DFT results

GaSiTe4 (I-4) | HISS | density of states within about 0.4 eV of the Fermi level: 0.554 states/eV per atom
monoclinic ordered ZrS1.5Te0.5 (C2/m, no. 12), neutral S vacancy defect (Vac_{S}) (site 1 of 3), 36-atom cell | rVV10 | density of states within about 0.4 eV of the Fermi level: 0.360 states/eV per atom
rhombohedral Ir3NiB3 (R-3, no. 148), neutral Ni vacancy defect (Vac_{Ni}), 28-atom cell, from the pure elements | PBEsol | formation energy: 1.7 eV
monoclinic Bi4P4Te3S (Pm, no. 6) | PBEsol | formation energy: 0.0 eV/atom
tetragonal LaScZn2 (P4/mmm, no. 123), Hf replacing La (Hf_{La}), 1 in 8 | r2SCAN | lattice constant a: 3.467 Å | lattice constant c: 7.178 Å | mean distance from the doped site to its 14 nearest neighbours: 3.270 Å | change in volume per atom: -2.477 %
Ba3MgLa3Se8 (R-3m), neutral La-on-Ba antisite, 30-atom cell | HSE06 | density of states within about 0.4 eV of the Fermi level: 0.230 states/eV per atom
Zr3Cr2N5 (C2/m), neutral Zr vacancy (site 1 of 2), 30-atom cell, from the pure elements | r2SCAN | formation energy: 2.1 eV
rhombohedral HfZrTi2N4 (R-3m, no. 166), neutral interstitial H atom (H_{i}), 32-atom cell, from the pure elements | PBEsol | formation energy: 1.7 eV
tetragonal BaTiNiP2 (I-4m2, no. 119), neutral antisite Ti on the Ni sublattice (Ti_{Ni}), 25-atom cell | HSE06 | calculated widest gap near the Fermi level: 0.201 eV | calculated gap between filled and empty levels: 0.000 eV
tetragonal HfTaC2(110) slab (P4/nmm, no. 129), 4.5 Å film | SG4 | work function: 3.1 eV
rhombohedral rubidium hafnium chloride (R-3, no. 148) | PBEsol | formation energy: -2.1 eV/atom
orthorhombic Ta3B4 (Immm, no. 71), Pb replacing Ta (Pb_{Ta}) (7-fold site), 1 in 15 | BEEF-vdW | density of states within about 0.4 eV of the Fermi level: 0.285 states/eV per atom
monoclinic Sr2Sn3O8(110) slab (C2/m, no. 12), 11.1 Å film | HISS | ionization energy: 7.1 eV
Nb (P63/mmc), Mo substituting for Nb (16-fold site), 1 in 36 | SevenNet-l3i5 (machine-learned potential) | substitution energy: 0.6 eV
hexagonal Sc9SbGe6 (P-6, no. 174), close pair | HSE06 (remark: doubtful: it includes the strain energy of another functional's geometry) | interaction energy of the pair (negative for attraction): 0.488 eV
trigonal MgScPt (P31m, no. 157), In replacing Mg (In_{Mg}), 1 in 9 | r²SCAN+SOC (remark: doubtful: it includes the strain energy of another functional's geometry) | substitution energy: -0.2 eV
tetragonal ordered Zr0.6Ti0.4N (I4/mmm, no. 139), neutral antisite Zr on the Ti sublattice (Zr_{Ti}), 50-atom cell, from the pure elements | HSE06 (remark: doubtful: it includes the strain energy of another functional's geometry) | formation energy: -0.5 eV
hexagonal lithium arsenide (P6_3/mmc, no. 194), neutral As vacancy defect (Vac_{As}), 24-atom cell | r2SCAN (remark: doubtful: the moment doesn't fit the electron count, so bands are partly filled on this k-mesh) | net spin moment of the cell: 0.852 μB | largest spin moment on one atom: 0.008 μB
tetragonal YRh2B2C(100) slab (I4/mmm, no. 139), 7.5 Å film | SCAN+rVV10 | work function: 4.4 eV
cubic MnRhNiAl(110) slab (F-43m, no. 216), 4.1 Å film | TM | work function: 4.6 eV
orthorhombic MgZr3Pt2PdIn2 (Amm2, no. 38) | SevenNet-0 (machine-learned potential) | bulk modulus: 119 GPa
Hf2Ti2VN5 (R-3m), P substituting for N (next to 6 Hf), 6.67% P | BEEF-vdW | density of states within about 0.4 eV of the Fermi level: 0.511 states/eV per atom
orthorhombic Lu2Rh5B4 (Fmmm, no. 69) | LDA (remark: doubtful: it includes the strain energy of another functional's geometry) | formation energy: -0.7 eV/atom
hexagonal Nb2IrCo3 (P6_3/mmc, no. 194), neutral Nb vacancy defect (Vac_{Nb}), 36-atom cell, from the pure elements | SevenNet-0 (machine-learned potential) | formation energy: 2.4 eV
USi2 (I41/amd), (100) surface, 5.8 Å film | r2SCAN | surface energy: 1.8 J/m2
hexagonal Nb4InB2P (P-6m2, no. 187) | PET-OMAD-S (machine-learned potential) | formation energy: -0.6 eV/atom
rhombohedral LiLa2FeO6 (R-3, no. 148), P replacing Li (P_{Li}), 1 in 4 | r2SCAN (remark: not the ground state) | lattice constant a: 5.462 Å | lattice constant c: 13.13 Å | mean distance from the doped site to its 6 nearest neighbours: 1.725 Å | change in volume per atom: 0.878 %
monoclinic Y2Sc3AlN6 (C2, no. 5), Mg replacing Sc (Mg_{Sc}) (site 2 of 3), 1 in 12 | r²SCAN+SOC | substitution energy: 3.4 eV
tetragonal YInAl2N4 (I-4, no. 82), neutral Y vacancy defect (Vac_{Y}), 40-atom cell, from the pure elements | MACE-MPA-0 (machine-learned potential) | formation energy: 7.0 eV
In6PSb5 (C2/m), (100) surface, 12.9 Å film | SG4 | density of states within about 0.2 eV of the Fermi level: 0.427 states/eV per atom
Ni3Sn-type Ti3In, Co replacing Ti (Co_{Ti}), 1 in 18 | rVV10 (remark: doubtful: it includes the strain energy of another functional's geometry) | substitution energy: 0.5 eV
hexagonal Ag3Sn(10-10) slab (P6_3/mmc, no. 194), 10.3 Å film | r²SCAN+rVV10 | calculated band gap: 0.0 eV; vs measured: bulk Ag3Sn (Pmmn): band gap = 0 eV (a metal, no gap)